Computed values

Formula & Case & Theory & Remark & Solute binding energy relative to a substitutional site in bulk Ta, negative if bound [eV] \\
\hline
Cu segregant at the Σ3 (112)[1-10] STGB in bcc Ta & substituting for Ta 3.4 Å from the boundary plane, one solute atom per 0.80 nm² & r2SCAN meta-GGA & this method missed its lab check & 0.09 \\